When a free-standing (001) film of 6 cation layers cut from antipolar orthorhombic (Pbca) HfO2 (indexed on a 10.0 × 5.2 × 5.0 Å cell, bare, doped with 1 Si for Hf per 52 Å² cell, dopants in the second cation layer) is calculated with PBEsol on r2SCAN+rVV10 geometries (remark: not checked against measurements; includes a lasting rearrangement of the host), the solution energy (taking up α-cristobalite and giving off monoclinic HfO2) is 0.463 eV per Si and the change on doping in the vacuum-level step (face near the dopants minus far face) is -0.30 eV.
When amorphous Ru48Al12N40 (melt-quenched, atoms at rest) is calculated with r2SCAN + Kubo-Greenwood on PBEsol geometries (remark: this method missed its lab check on glasses; some light atoms bonded to each other; not fully relaxed; a learned potential made the glass), the residual resistivity is 235 μΩ cm.
We ran r²SCAN on bulk diffusion of Sc in Al (remark: this method missed its lab check) and found that its activation energy including any defect formation is 1.64 eV.
When the Al–N complex (Al(Y)–N(O)) in bixbyite Y₂O₃ (ground-state configuration in each charge state) is calculated with HSE06 (remark: not checked against measurements), the transition level above valence band (+2/0) is 2.28 eV, the pressure coefficient of the transition level's height above the valence band (+2/0) is -21 meV/GPa and the pressure coefficient of the transition level's depth below the conduction band (+2/0) is 50 meV/GPa.